Calculated properties

Task: estimate the r²SCAN result for EuHo2S4 (Pnma, #62).
Answer: average volume of europium atoms by Bader partitioning 20.1 Å^3, average volume of holmium atoms by Bader partitioning 15.2 Å^3 and average volume of sulfur atoms by Bader partitioning 29.0 Å^3